Within LAK on r2SCAN geometries, an H atom (neighbours Zn at 1.63 Å (which has 3 O), Zn at 1.74 Å (3 O); nearest O at 2.91 and 2.92 Å; H at 2.21 Å) at an O vacancy holding two H (charge +1; as two H on metals; the missing O was bonded to 1 Ga and 3 Zn; nearest metals Zn at 1.8 Å, Zn at 1.9 Å, Zn at 2.6 Å, Ga at 3.1 Å and In at 3.4 Å) in a-InGaZnO4 (remark: a learned potential made the glass; the structure isn't a minimum in HSE06; this form is never the stable one in HSE06) is found to have an isotropic part of the ¹H hyperfine tensor of 104 MHz, a smallest-magnitude eigenvalue of the ¹H hyperfine matrix of 101 MHz, an A_mid(¹H) (hyperfine principal value of intermediate magnitude) of 102 MHz and a ¹H A-tensor principal value (largest by absolute value) of 109 MHz.